DFT results

Formula & Space group & Case & Functional & Magnetic moment per atom [μB/atom] \\
\hline
(11-20) trigonal Co2Fe surface & P-3m1 & film 3.7 angstroms in thickness & DFT-PBEsol & 2.12 \\
monoclinic H2NiSO5 & C2/c & - & DFT-PBE & 0.22 \\
HfVO4 & P21 & (001) surface, 9.9 Å film & DFT-HSE06 & 0.17 \\
SnNiAg2 & - & slab cut parallel to the (100) plane, around 9 Å in thickness, indices relative to the ordered structure's axes, outermost Ni exchanged for Co & DFT-PBE & 0.16 \\
(110) tetragonal Cu3Ni2 surface & I4/mmm & film 5.3 angstroms in thickness & DFT-PBEsol & 0.16 \\
(110) B2 FeCo surface & - & film 9.9 angstroms in thickness & DFT (LDA) & 2.22 \\
(111) L12 MnNi3 surface & Pm-3m & film 8.1 angstroms in thickness & revPBE & 1.26 \\
(10-10) trigonal CrPtSb2 surface & P-3m1 & film 10.7 angstroms in thickness & DFT-PBEsol & 0.80 \\